{"compound": "amorphous SiO2 with 4.1 OH per nm²", "system": "reaction O-H* + Hf(MeCp)2Me(OMe) → O-Hf(MeCp)2(OMe)* + CH4 (Hf(MeCp)2Me(OMe) = methoxo(methyl)bis(methylcyclopentadienyl)hafnium) at a full inhibitor layer of acetic acid (bound by AcOH + OH* → C2H3O2* + H2O; 3.4 per nm²), less one molecule per cell,, 1.45 nm² cell", "method": "HSE06-D3(BJ)//r2SCAN+rVV10", "remark": "not checked against measurements; one patch of a glass that a learned potential made; the slab has a lower form", "ΔE‡ relative to the separated reactants [eV]": 0.02, "transition-state energy relative to the adsorbed state [eV]": 1.14, "ETS(inhibited) − ETS(uninhibited), each at its best site [eV]": 0.82, "E(adsorbed products) − E(separated reactants) [eV]": -2.35, "overall energy change of reaction from isolated reactants to isolated products [eV]": -2.20}
{"compound": "Si2N2O", "space_group": "Cmc21", "system": "vacancy of O, net spin 0 μB at charge +2 and 1 μB at charge +1", "method": "r2SCAN + one-dimensional multiphonon theory with HSE06 coupling", "remark": "one charge is never the lowest (negative U); the repulsion is overstated; such values missed their lab check badly, and real capture can be far faster", "σp(T = 300 K) for direct multiphonon capture of a hole at a defect of charge +1 [cm²]": 1.3e-23}
{"compound": "gaseous IrCp(OH2)", "system": "name: aqua(cyclopentadienyl)iridium", "method": "ωB97M-V//ωB97X-D3(BJ)", "remark": "a ground state's spin is unsure", "cation energy change on optimisation from the neutral molecule's geometry [eV]": -0.33}
{"compound": "CH3* + O* -> CH2* + OH* on Ni (111)", "method": "r2SCAN+rVV10//rev-vdW-DF2", "remark": "not checked against measurements", "reaction energy for separately adsorbed reactants and products [eV]": 0.16}
{"compound": "the gas-phase dissociative electron attachment e⁻ + Co(OAc) → Co + OAc⁻", "method": "PBE0-D3(BJ)//ωB97X-D3(BJ)", "remark": "not checked against measurements", "0 K thermochemical threshold energy [eV]": 0.60}
{"compound": "aqueous cleavage of the Si-O bond of SiH2(SiH3)-OH (a cluster model of silicon) by F⁻", "system": "3 extra explicit H2O, [etchant] = 1 M, associative pathway", "method": "LC-ωPBE-D3(BJ)/SMD//B3LYP-D4", "remark": "this method missed its lab check; no saddle was found, so a constrained structure stands in for it", "first transition-state free energy referenced to the reactants at infinite separation (silicon–fluorine bond formation, 25 °C) [kJ/mol]": 50.0, "ΔG(TS2, Si–O cleavage + H transfer) vs. separated reactants at 25 °C [kJ/mol]": 86.9}
{"compound": "low-density amorphous InGaZnO4 (4.75 g/cm³)", "system": "Ga atom (bonded to 4 O at 1.81 to 1.90 Å) (the higher in coupling of 2 such), non-defective cell, melt-quench realization 8", "method": "r2SCAN with semicore states", "remark": "such values missed their lab check; a learned potential made the glass", "C_Q (e²qQ/h) of ⁷¹Ga [MHz]": 28.3}
{"compound": "interstitial H in amorphous In-Ga oxide (In:Ga = 3:1)", "system": "180-atom sample no. 6, Fermi level at the conduction band minimum, against ½H2", "method": "DD-PBE0", "remark": "a learned potential made the glass; not checked against measurements", "lowest defect formation energy over all sites, charge state +1 [eV]": -0.68, "lowest formation energy over sites at charge -1, considering only hydride configurations at -1 [eV]": 0.61}
{"compound": "amorphous indium-zinc oxide (1:3 In:Zn)", "system": "O atom (bonded to 2 In and 2 Zn; to 3 In and 2 Zn without the defect; 2.79 Å from the defect) at an O vacancy holding one H (charge -1; as H on metal; the missing O was bonded to 3 In and 1 Zn; nearest metals In at 1.7 Å, Zn at 2.0 Å, Zn at 2.2 Å, Zn at 2.7 Å and Zn at 3.0 Å)", "method": "HSE06 on r2SCAN geometries", "remark": "such values missed their lab check; a learned potential made the glass; it may ionize in a larger cell; metals trap two of the electrons, and in HSE06 such forms are almost never as stable as charge +1", "¹⁷O quadrupolar coupling constant C_Q [MHz]": 3.07}
{"compound": "isolated neutral Ne–S atom pair", "system": "lowest state found, impact parameter b = 0, vs. Ecm", "method": "scalar-relativistic ωB97M-V", "remark": "not checked against measurements", "r_min at 1000 eV [Å]": 0.3582, "r_min at 3000 eV [Å]": 0.2201}
{"compound": "hydrogen-terminated silicon (100)-(2×1) with singly capped dimer atoms and 1.7 × 10¹⁴ cm⁻² of fluorine in place of hydrogen", "system": "recoil ejection of F from the surface, topmost F, bonded to 1 surface Si atom, initial velocity along the outward normal, 1.18 nm² supercell, T = 0 K", "method": "HSE06 on r2SCAN geometries", "remark": "the same calculation in r2SCAN missed its lab check on differences between elements' cohesive energies", "neutral F removal energy at frozen geometry [eV]": 5.71}
{"compound": "amorphous HfO2 with no terminating surface groups", "system": "reaction [C2H6N]* + MoCl5 → Cl* + [C2H6N]MoCl4* at a full inhibitor layer of (dimethylamino)trimethylsilane (bound by SiMe3(NMe2) → SiC3H9* + C2H6N*; 0.8 per nm²), at a gas pressure of 10 Pa, in a 1.19 nm² simulation cell", "method": "transition-state theory on optB88-vdW//r2SCAN+rVV10", "remark": "not checked against measurements; from a constrained structure, not a true saddle; one patch of a glass that a learned potential made; the true top may be higher; with estimated vibrations", "kB T² d ln k/dT for the reaction from the adsorbed state at 400 °C [eV]": 1.88, "log10 of the rate constant from the adsorbed state in s⁻¹ at 400 °C": -0.8, "log10 of the backward rate constant (s⁻¹) at 400 °C": -2.2, "log10 of the reactive sticking probability at 400 °C": 0.0}
{"compound": "gaseous Ru(N2)", "system": "name: (dinitrogen)ruthenium", "method": "PBE0-D3(BJ)//ωB97X-D3(BJ)", "remark": "not checked against measurements", "vertical IP [eV]": 7.29, "adiabatic ionization energy (AIE) [eV]": 7.15, "vertical electron affinity [eV]": 0.83, "EA_ad [eV]": 0.91, "negative-ion vertical detachment energy [eV]": 0.92}
{"compound": "gas-phase dissociative electron attachment e⁻ + GeH(NMe2) → GeH⁻ + NMe2", "method": "r2SCAN-D4//ωB97X-D3(BJ)", "remark": "not checked against measurements", "0 K thermochemical threshold energy [eV]": 1.84}
{"compound": "splitting of surface-bound N2H4 into 2 surface-bound NH2 fragments on molybdenum(110) with a pre-existing oxygen coverage of 8.0 atoms per nm²", "system": "A = 1.12 nm²", "method": "r2SCAN+rVV10//rev-vdW-DF2", "remark": "the same calculation in rev-vdW-DF2 missed its lab check on clean surfaces' barriers; any barrier to entering the layer is left out", "saddle-point energy with respect to the gaseous reactant [eV]": -1.23}
{"compound": "copper (Cu)", "space_group": "Fm-3m, no. 225", "system": "cleavage fracture along a (111) sheet of H_i defects, H areal density 9.04 nm⁻², i.e. 1 per 2 in-plane primitive cells, uncharged cell, interlayer spacing 2.06 Å at the cut", "method": "r2SCAN+rVV10 on r2SCAN geometries", "remark": "not checked against measurements", "relaxed W_sep (total for the two surfaces) [J m⁻²]": 2.63}
{"compound": "gaseous GeF4(NH3)", "system": "name: amminetetrafluorogermanium", "method": "ωB97X-D3(BJ)", "Hirshfeld charge of the germanium atom [e]": 0.64, "Hirshfeld atomic charge of each F [e]": -0.25, "Hirshfeld charge of the ammine ligand [e]": 0.34}
{"compound": "vacuum-separated ZrO2 (100) slab containing 2 cation planes and constructed from the non-centrosymmetric orthorhombic structure (space group Pca2_1)", "system": "polar axis: c, adsorbed H2O: 2 per face, cell area: 26 Å²", "method": "HSE06 on r2SCAN+rVV10 geometries", "remark": "this method missed its lab check; sensitive to the arrangement of H; the k-mesh can miss a band edge", "bulk-referenced ionization potential (average of the two surfaces) [eV]": 6.88}
{"compound": "a-InGaZnO (In:Ga:Zn = 2:1:1)", "system": "Ga atom (bonded to 4 O; 3.59 Å from the defect) at an O vacancy holding two H (charge 0; as two H on metals; the missing O was bonded to 2 Ga and 1 Zn; nearest metals Ga at 1.9 Å, Zn at 1.9 Å, Ga at 2.2 Å, Ga at 2.8 Å and In at 3.6 Å)", "method": "r²SCAN", "remark": "not checked against measurements; a learned potential made the glass; includes a lasting rearrangement of the glass; with the core hole its sign may differ", "initial-state Ga 1s binding energy relative to the average for gallium in the defect-free film [eV]": 0.02, "Ga 1s binding energy shift in the initial-state approximation, relative to the same atom without the defect [eV]": 0.04}
{"compound": "splitting of W(CH3)Br4* into co-products WBr4* and CH3* on the (110) face of tungsten", "method": "harmonic transition-state theory on rev-vdW-DF2", "remark": "this method missed its lab check on barriers; the saddle has no imaginary mode on a rigid slab; a reactant or product has no intact minimum; further bonds break past the saddle", "log10 of the site-normalized backward rate constant in s⁻¹ at unit coverages, 300 °C": 4.2}
{"compound": "atomic rhodium on the Rh(111) surface precovered with oxygen at 11.9 atoms/nm²", "system": "periodic surface cell of 1.01 square nanometres", "method": "RPBE//rev-vdW-DF2", "remark": "the same calculation in rev-vdW-DF2 missed its lab check on clean surfaces", "formation energy relative to Rh(s) [eV]": 1.08, "weakening of adsorption relative to the clean surface (positive if weaker) [eV]": -0.28}
{"compound": "electron-attachment-induced fragmentation of vapor-phase SiHBr2I into SiHBr2⁻ and neutral I", "method": "B2GP-PLYP-D3(BJ)//ωB97X-D3(BJ)", "remark": "not checked against measurements", "0 K thermochemical threshold energy [eV]": 0.57}
{"compound": "crystalline ZnF2", "space_group": "P42/mnm", "system": "etch reaction ZnF2(s) + NH3(g) → ZnF2(NH3)(g)", "method": "HSE06-D3(BJ)//r2SCAN+rVV10", "remark": "only r2SCAN+rVV10 has a lab check's verdict", "ΔE_rxn per atom removed (overall reaction) [eV]": 1.65}
{"compound": "a-InGaZnO (In:Ga:Zn = 4:2:3)", "system": "In atom (bonded to 6 O; 3.24 Å from the defect) at interstitial H (charge -1; as H on metal; nearest metals Zn at 1.6 Å, Zn at 2.0 Å, Ga at 2.5 Å, In at 3.2 Å and In at 3.2 Å)", "method": "LAK on r2SCAN geometries", "remark": "such values missed their lab check, which had only other elements; a learned potential made the glass; usually not the lowest form at this charge", "quadrupole coupling constant C_Q of ¹¹⁵In [MHz]": 107}
{"compound": "4H-SiC (P63mc) with Bi on 2.78% of the C sites (1.3×10²¹ cm⁻³)", "system": "periodic array of neutral dopants, site beside 4 Si (hexagonal), at the undoped r2SCAN lattice, site symmetry 3m, no spin-orbit coupling", "method": "HSE06 on r2SCAN geometries", "remark": "this method missed its lab check; another form is close in energy, and other methods may prefer it; dopant states pin the Fermi level, so the carrier count is an estimate", "optical effective mass for the same electron doping modeled by a rigid Fermi-level shift in the undoped host [mₑ]": 0.428, "unscreened plasma energy of the undoped host in the rigid-band approximation at the same electron concentration [eV]": 1.97}
{"compound": "clean Ru(0001)", "system": "reaction [C6H6N]* + Ru(cymene)(chd) → [C6H6N]Ru(cymene)* + chd (Ru(cymene)(chd) = (1,3-cyclohexadiene)(p-cymene)ruthenium) at a full inhibitor layer of aniline (bound by aniline → C6H6N* + ½ H2; 1.9 per nm²), 1.57 nm² periodic slab model", "method": "r2SCAN+rVV10", "remark": "not checked against measurements; from a constrained structure, not a true saddle", "ΔE‡ relative to the separated reactants [eV]": 1.17, "transition-state energy relative to the adsorbed state [eV]": 2.37}
{"compound": "transition state of the gas-phase silylation Rh(acac)(cod) + Si2H6 → Rh(SiH3)(cod) + SiH3OC(CH3)(CHC(CH3)(O))", "system": "singlet path, step 1 of 2; acac: acetylacetonate, cod: 1,5-cyclooctadiene", "method": "ωB97X-D3(BJ)", "Rh-O bond length (bond that breaks during the reaction) [Å]": 2.05, "Rh-O Mayer bond order (bond broken by the reaction)": 0.69, "breaking Si–Si bond length [Å]": 2.38, "MBO(Si–Si), bond broken by the reaction": 0.84, "r_Rh–Si (bond formed during the reaction) [Å]": 2.76, "Mayer bond order of the new Rh–Si bond made by the reaction": 0.26}
{"compound": "SiHCl3 on Ni-terminated δ-Ni2Si(100), axes b < a < c", "method": "r2SCAN+rVV10//rev-vdW-DF2", "remark": "the same calculation in rev-vdW-DF2 missed its lab check on binding energies; some starts fell apart, so it may be short-lived", "harmonic-oscillator adsorption free energy at 10 Pa, 200 °C [eV]": -0.57, "harmonic-oscillator adsorption free energy at 10 Pa, 300 °C [eV]": -0.32, "harmonic-oscillator adsorption free energy at 10 Pa, 400 °C [eV]": -0.07}
{"compound": "gas-phase reaction AlH2(iBu) → AlH + isobutane", "method": "transition-state theory on r2SCAN-D4//PBE0-D3(BJ)", "remark": "not checked against measurements", "log10(k∞/s⁻¹) at 200 °C": -16.9, "log10(k∞/s⁻¹) at 300 °C": -11.5, "log10(k∞/s⁻¹) at 400 °C": -7.8}
{"compound": "Ag substituting for Al at the Σ5 (210)[001] symmetric tilt grain boundary in L12 Al3Sc", "system": "solute coverage 0.89 atoms/nm²", "method": "r²SCAN", "remark": "not checked against measurements", "minimum E_seg with respect to an equivalent bulk Al3Sc site (negative if bound) [eV]": -0.59}
{"compound": "(0001) surface of β-Si3N4 with NH2 and NH coverages of 6.0 and 6.0 nm⁻²", "system": "surface N atom (bonded to 2 Si, and to Al of the adsorbate; 1.5 Å below the adsorbate-free surface's top heavy atom) beside the adsorbed product of the step N-H* + AlMe2Cl → N-AlMeCl* + CH4, adsorbed at an areal density of 0.67/nm²", "method": "HSE06 ΔSCF on r2SCAN+rVV10 geometries", "remark": "its lab check passed, but had no case like this; the product may have lower forms", "EB(N 1s) (adsorbate-free surface E_vac = 0, calibrated to one experimental line) [eV]": 399.98, "N 1s relative binding energy (substrate line set to zero) [eV]": -0.45}
{"compound": "amorphous gallium-zinc oxide (5:1 Ga:Zn)", "system": "O atom (bonded to 2 Ga and 1 Zn; 2.90 Å from the defect) at an O vacancy (charge +2; the missing O was bonded to 3 Ga; nearest metals Ga at 2.3 Å, Ga at 2.3 Å, Ga at 2.6 Å, Ga at 2.8 Å and Ga at 3.5 Å)", "method": "HSE06 on r2SCAN geometries", "remark": "such values missed their lab check; a learned potential made the glass", "¹⁷O quadrupolar coupling constant C_Q [MHz]": -3.84}